Task: estimate the GGA-PBEsol result for tetragonal (P42/nmc) ZrO<sub>2</sub>:Er with Er at a cation-site fraction of 6.25% and compensating V_O at an O-site fraction of 1.56% (clamped to the polar phase's (001) plane at -2% biaxial strain, in its own lowest orientation, one quasi-random Zr30Er2O63 cell) (remark: not checked against measurements).
Answer: shortest pseudocubic lattice parameter 4.963 Å, intermediate pseudocubic lattice parameter 5.123 Å and max(a<sub>pc</sub>, b<sub>pc</sub>, c<sub>pc</sub>) 5.159 Å

Task: estimate the DFT-LDA result for monoclinic (P21/c) Hf0.5Zr0.5O2 with Mg on 3.12% of the cation sites and compensating vacancies on 1.56% of the O sites (clamped to the polar phase's (111) plane at +1% biaxial strain, in its own lowest orientation, one quasi-random Zr16Hf15MgO63 cell) (remark: not checked against measurements).
Answer: shortest pseudocubic lattice parameter 4.891 Å, intermediate pseudocubic lattice parameter 5.025 Å and max(a<sub>pc</sub>, b<sub>pc</sub>, c<sub>pc</sub>) 5.254 Å

Task: estimate the DFT-LDA result for P21/c Hf<sub>0.5</sub>Zr<sub>0.5</sub>O<sub>2</sub> co-doped with 3.12% La and 3.12% Ga on the cation sublattice, charge-compensated by vacancies on 1.56% of O sites (stress-free, one quasi-random Hf15Zr15LaGaO63 cell) (remark: not checked against measurements).
Answer: shortest pseudocubic lattice parameter 5.074 Å, intermediate pseudocubic lattice parameter 5.154 Å and max(a<sub>pc</sub>, b<sub>pc</sub>, c<sub>pc</sub>) 5.244 Å

Task: estimate the r2SCAN+rVV10 result for the antipolar Pbca phase of ZrO<sub>2</sub> with Sr substituted on 3.12% of the cation sites and 1.56% of the O sites vacant for charge compensation (clamped to the polar phase's (001) plane at -2% biaxial strain, in its own lowest orientation, one quasi-random Zr31SrO63 cell) (remark: not checked against measurements).
Answer: shortest pseudocubic lattice parameter 4.965 Å, intermediate pseudocubic lattice parameter 5.176 Å and max(a<sub>pc</sub>, b<sub>pc</sub>, c<sub>pc</sub>) 5.283 Å

Task: estimate the DFT-LDA result for Si-substituted Hf<sub>0.5</sub>Zr<sub>0.5</sub>O<sub>2</sub> with the tetragonal P42/nmc structure and an Si cation fraction of 6.25% (clamped to the polar phase's (111) plane at +3% biaxial strain, in its own lowest orientation, one quasi-random Hf15Zr15Si2O64 cell) (remark: not checked against measurements; the tetragonal cell is distorted, and is tetragonal only on average).
Answer: shortest pseudocubic lattice parameter 5.022 Å, intermediate pseudocubic lattice parameter 5.117 Å and max(a<sub>pc</sub>, b<sub>pc</sub>, c<sub>pc</sub>) 5.164 Å

Task: estimate the GGA-PBEsol result for Ge-substituted ZrO<sub>2</sub> with the tetragonal P42/nmc structure and an Ge cation fraction of 6.25% (clamped to the polar phase's (111) plane at -1% biaxial strain, in its own lowest orientation, one quasi-random Zr30Ge2O64 cell) (remark: not checked against measurements).
Answer: shortest pseudocubic lattice parameter 5.049 Å, intermediate pseudocubic lattice parameter 5.053 Å and max(a<sub>pc</sub>, b<sub>pc</sub>, c<sub>pc</sub>) 5.214 Å

Q: What does GGA-PBEsol give for Ti-doped antipolar orthorhombic Pbca HfO<sub>2</sub> with 37.5% of the cation sites occupied by Ti (stress-free, one quasi-random Hf20Ti12O64 cell) (remark: not checked against measurements)?
A: The shortest pseudocubic lattice parameter is 4.872 Å, the intermediate pseudocubic lattice parameter is 4.953 Å and the max(a<sub>pc</sub>, b<sub>pc</sub>, c<sub>pc</sub>) is 5.121 Å.

Task: estimate the r²SCAN result for tetragonal (P42/nmc) ZrO<sub>2</sub>:La with La at a cation-site fraction of 6.25% and compensating V_O at an O-site fraction of 1.56% (clamped to the polar phase's (111) plane at -2% biaxial strain, in its own lowest orientation, one quasi-random Zr30La2O63 cell) (remark: not checked against measurements; the tetragonal cell is distorted, and is tetragonal only on average).
Answer: shortest pseudocubic lattice parameter 5.127 Å, intermediate pseudocubic lattice parameter 5.129 Å and max(a<sub>pc</sub>, b<sub>pc</sub>, c<sub>pc</sub>) 5.277 Å

Q: What does r2SCAN+rVV10 give for Hf<sub>0.5</sub>Zr<sub>0.5</sub>O<sub>2</sub>, tetragonal, S.G. P42/nmc (clamped to the polar phase's (011) plane at 0% biaxial strain, in its own lowest orientation, one quasi-random Hf16Zr16O64 cell) (remark: not checked against measurements)?
A: The shortest pseudocubic lattice parameter is 5.056 Å, the intermediate pseudocubic lattice parameter is 5.056 Å and the max(a<sub>pc</sub>, b<sub>pc</sub>, c<sub>pc</sub>) is 5.250 Å.

Task: estimate the r²SCAN result for tetragonal (P42/nmc) ZrO2 with Si on 6.25% of the cation sites (clamped to the polar phase's (001) plane at -3% biaxial strain, in its own lowest orientation, one quasi-random Zr30Si2O64 cell) (remark: not checked against measurements; the tetragonal cell is distorted, and is tetragonal only on average).
Answer: shortest pseudocubic lattice parameter 4.908 Å, intermediate pseudocubic lattice parameter 5.168 Å and max(a<sub>pc</sub>, b<sub>pc</sub>, c<sub>pc</sub>) 5.293 Å

Task: estimate the r2SCAN+rVV10 result for antipolar orthorhombic (Pbca) HfO2 with Al on 18.8% of the cation sites and compensating vacancies on 4.69% of the O sites (stress-free, one quasi-random Hf26Al6O61 cell) (remark: not checked against measurements).
Answer: shortest pseudocubic lattice parameter 5.001 Å, intermediate pseudocubic lattice parameter 5.001 Å and max(a<sub>pc</sub>, b<sub>pc</sub>, c<sub>pc</sub>) 5.137 Å

Q: What does r2SCAN+rVV10 give for tetragonal (P42/nmc) Hf<sub>0.5</sub>Zr<sub>0.5</sub>O<sub>2</sub>:Sr with Sr at a cation-site fraction of 3.12% and compensating V_O at an O-site fraction of 1.56% (clamped to the polar phase's (111) plane at +1% biaxial strain, in its own lowest orientation, one quasi-random Zr16Hf15SrO63 cell) (remark: not checked against measurements; the tetragonal cell is distorted, and is tetragonal only on average)?
A: The shortest pseudocubic lattice parameter is 5.092 Å, the intermediate pseudocubic lattice parameter is 5.093 Å and the max(a<sub>pc</sub>, b<sub>pc</sub>, c<sub>pc</sub>) is 5.205 Å.